DFT results

[TASK] BaPdS2, (110) slab, about 11 Å thick, with Pb for the outermost Ba: conduction band minimum below the vacuum level = 3.87 eV
[HSE06] hexagonal LaRhGa (11-20) (P63/mmc, hexagonal), 6.5 Å film (remark: doubtful: the cell's symmetry or starting geometry may have kept it from a lower structure): E_vac − E_F = 3.37 eV
[r2SCAN+rVV10] orthorhombic SrV3O7 (Pmmn, orthorhombic), Cl-on-O substitution (Cl_O) (2-fold site), 3.57% Cl (remark: doubtful: it relaxed to a cell whose proportions differ from the given one's by over 8%): net μ_spin per cell = 13 μ_B, maximum spin magnetic moment on a single atom = 1.602 μ_B
[HSE06] A15 Nb3Al (Pm-3n, cubic), Au-on-Al substitution (Au_Al), 1 in 8: mean density of states in a window of roughly ±0.4 eV centred on E_F = 0.915 states/eV per atom
[r2SCAN+D3(BJ)-ATM] tetragonal Nb2MoCu (P4/mmm, tetragonal), neutral Nb on the Cu site (Nb_Cu), 32-atom cell: mean density of states in a window of roughly ±0.4 eV centred on E_F = 0.734 states/eV per atom
[AM05] orthorhombic BaIr2Sn2 (Cmme, orthorhombic): mean density of states in a window of roughly ±0.4 eV centred on E_F = 0.614 states/eV per atom
[r2SCAN] Sc3RhPt3 (R-3), Pd substituting for Rh (14-fold site), 1 in 4: mean density of states in a window of roughly ±0.4 eV centred on E_F = 0.466 states/eV per atom
[r2SCAN] monoclinic Sr2In2Al (0 0 1) (C2/m, monoclinic), 10.5 Å film: E_vac − E_F = 2.94 eV
[r2SCAN] orthorhombic Cd4SiGeSe8 (Amm2, orthorhombic): E_onset (α = 10 μm⁻¹) = 2.759 eV, R(589 nm) = 23.36 %, real refractive index (589 nm) = 2.870, k (589 nm) = 0.047, real refractive index (193 nm) = 2.095, k (193 nm) = 1.536
[PBEsol] CsTiSeS2 (P-1), (100) surface, 16.1 Å film: VBM depth below vacuum = 5.08 eV
[r2SCAN] rhombohedral La6SnO12 (R-3, rhombohedral), neutral vacancy on the La sublattice (V_La), 38-atom cell, from the pure elements: formation enthalpy = 15.01 eV
[r2SCAN] tetragonal Y8S7 (I4/mmm, tetragonal), neutral vacancy on the Y sublattice (V_Y) (site 3 of 3), 30-atom cell, S-rich: formation enthalpy = -2.62 eV
[PBEsol] orthorhombic CrZrTaC3 (Imm2, orthorhombic), N-on-C substitution (N_C) (site 1 of 3), 1 in 15: mean density of states in a window of roughly ±0.4 eV centred on E_F = 0.465 states/eV per atom, spin polarization near the Fermi level = 36.33 %, net μ_spin per cell = 9.829 μ_B
[r2SCAN+SOC] YbIr (Pm-3m): calculated energy gap = 0.00 eV
[r2SCAN-L] rhombohedral BaPdAgZn (R3m, rhombohedral): calculated energy gap = 0.00 eV
[HSE06] monoclinic Ti5TaN6 (0 1 0) (C2/m, monoclinic), 4.5 Å film: calculated energy gap = 0.00 eV
[r2SCAN+D4] tetragonal Sr2Al7Si (P-4m2, tetragonal): mean density of states in a window of roughly ±0.4 eV centred on E_F = 0.266 states/eV per atom
[GAM] monoclinic Cs2Hg2Br2I3Cl (Pm, monoclinic) (remark: doubtful): harmonic average of the effective mass of holes over crystal directions = 1.742 m0
[BEEF-vdW] rhombohedral Ga2Al2N3P (11-20) (R3m, rhombohedral), 8.2 Å film: VBM depth below vacuum = 4.86 eV
[PBEsol] orthorhombic Ba6Au3SbAs2 (Immm, orthorhombic): transverse wave speed c_T in a polycrystalline solid = 1.711 km/s, θ_D from elastic constants = 180.3 K
[PET-MAD-S 1.6 (machine-learned potential)] triclinic Tl2CN2 (P-1, triclinic), neutral N on the C site (N_C) (site 2 of 2), 30-atom cell, from the pure elements: formation enthalpy = 1.25 eV
[HSE06] SrCuBi (P-6m2): calculated energy gap = 0.00 eV
[HSE06] Sc6WSb2 (P31m), Zr substituting for Sc (11-fold site), 1 in 18: calculated energy of the lowest unoccupied state relative to the highest occupied state = 0.000 eV
[PBEsol] Yb4Os7Ge6 (Im-3m), neutral B interstitial, 34-atom cell: mean density of states in a window of roughly ±0.4 eV centred on E_F = 1.800 states/eV per atom
[MACE-MPA-0 (machine-learned potential)] tetragonal Hf3Sc3Mn2Ru4 (I4/mmm, tetragonal): enthalpy of formation = -0.50 eV/atom
[PET-MAD-S 1.6+D3(BJ) (machine-learned potential)] GaS (Cm): bulk modulus B = 37 GPa [measured: GaS (P63/mmc): bulk modulus = 37 GPa]
[r2SCAN+rVV10] rhombohedral MgNi2Cu3 (R-3m, rhombohedral): enthalpy of formation = 0.02 eV/atom
[SevenNet-l3i5 (machine-learned potential)] chalcopyrite CuInS2 (I-42d, tetragonal), Ir-on-Cu substitution (Ir_Cu), 1 in 8: ΔE_sub = 2.28 eV
[PBEsol] tetragonal Sr2MgRhO6 (1 0 0) (I4/m, tetragonal), 11.0 Å film (remark: not the ground state; doubtful): E_vac − E_F = 5.50 eV
[r2SCAN] orthorhombic ZnNbF6 (Immm, orthorhombic): unit-cell edge length a = 5.645 Å, lattice parameter b = 5.647 Å, cell length c = 7.985 Å, ρ_calc = 3.553 g/cc, mean distance to the closest neighbouring atom = 1.984 Å, mean interatomic distance between niobium and its 6 nearest neighbouring atoms = 1.980 Å
[PBEsol] monoclinic Ge2N2O (Cm, monoclinic), Sn-on-Ge substitution (Sn_Ge), 1 in 12 (remark: doubtful: it relaxed to a cell whose proportions differ from the given one's by over 8%): ΔE_sub = 1.16 eV
[r2SCAN+D3(BJ)-ATM] Sr2Ga2Ge (C2/m), (001) surface, 10.5 Å film: mean density of states in a window of roughly ±0.2 eV centred on E_F = 0.404 states/eV per atom